Calculated properties

r²SCAN+rVV10 run on hexagonal BN, rhenium on the boron site finished: rhenium Bader net charge at a total defect charge of +2 = 1.99 e, rhenium Bader net charge at a total defect charge of +1 = 1.73 e, rhenium Bader net charge at a total defect charge of 0 = 1.49 e, rhenium Bader net charge at a total defect charge of -1 = 1.25 e
r²SCAN+rVV10 run on rhombohedral MoS2, rhenium on the molybdenum site finished: rhenium Bader net charge at a total defect charge of +1 = 1.06 e, rhenium Bader net charge at a total defect charge of 0 = 1.05 e
r²SCAN run on α-Al2O3 in No. 167, rhenium on the aluminum site finished: rhenium Bader net charge at a total defect charge of -2 = 0.55 e
r²SCAN run on anatase (TiO2), rhenium on the titanium site finished: rhenium Bader net charge at a total defect charge of +3 = 3.16 e, rhenium Bader net charge at a total defect charge of +2 = 2.91 e, rhenium Bader net charge at a total defect charge of +1 = 2.68 e, rhenium Bader net charge at a total defect charge of 0 = 2.40 e
r²SCAN run on monoclinic HfO2 in No. 14, rhenium on the hafnium site finished: rhenium Bader net charge at a total defect charge of +3 = 3.06 e, rhenium Bader net charge at a total defect charge of +2 = 2.83 e, rhenium Bader net charge at a total defect charge of +1 = 2.58 e, rhenium Bader net charge at a total defect charge of 0 = 2.28 e, rhenium Bader net charge at a total defect charge of -1 = 1.85 e, rhenium Bader net charge at a total defect charge of -3 = 1.02 e
r²SCAN run on ZrO2 in Pca21, Re on Zr's site finished: rhenium Bader net charge at a total defect charge of -3 = 1.09 e
r²SCAN run on ScAl7N8 in No. 8, rhenium on the scandium site, ordered alloy finished: rhenium Bader net charge at a total defect charge of +4 = 2.40 e, rhenium Bader net charge at a total defect charge of +3 = 2.19 e, rhenium Bader net charge at a total defect charge of +2 = 1.96 e, rhenium Bader net charge at a total defect charge of +1 = 1.63 e, rhenium Bader net charge at a total defect charge of 0 = 1.24 e, rhenium Bader net charge at a total defect charge of -2 = 0.20 e